crystal	symmetry	system	theory	remark	result
AlN	P6_3mc	ordered Fe-for-Al substitution (1 per 8 Al sites), hexagonal wurtzite, P3m1-symmetric Al7FeN8 cell with no net charge, stretched along [0001], free of lateral and shear stress	r2SCAN meta-GGA	-	Cauchy stress at 1% tensile strain 3.29 GPa; Cauchy stress at 2.5% tensile strain 8.38 GPa; Cauchy stress at 5% tensile strain 16.9 GPa; Cauchy stress at 7.5% tensile strain 25.1 GPa; Cauchy stress at 10% tensile strain 32.3 GPa; Cauchy stress at 12.5% tensile strain 37.9 GPa
GaAs	F-43m	ordered C-for-As substitution (1 per 8 As sites), neutral Ga8As7C supercell, space group F-43m, uniaxial tension along [111], all other stress components relaxed	r2SCAN meta-GGA	-	Cauchy stress at 1% tensile strain 1.25 GPa; Cauchy stress at 2.5% tensile strain 3.06 GPa; Cauchy stress at 5% tensile strain 6.01 GPa; Cauchy stress at 7.5% tensile strain 8.64 GPa; Cauchy stress at 10% tensile strain 10.8 GPa; Cauchy stress at 12.5% tensile strain 11.9 GPa
Si	Fd-3m	ordered C-for-Si substitution (1 per 16 Si sites), neutral Si15C supercell, space group F-43m, uniaxial tension along [111], all other stress components relaxed	r2SCAN meta-GGA	the structure may change to another form before the highest stress	Cauchy stress at 20% tensile strain 17.2 GPa; Cauchy stress at 22.5% tensile strain 17.1 GPa; Cauchy stress at 25% tensile strain 16.4 GPa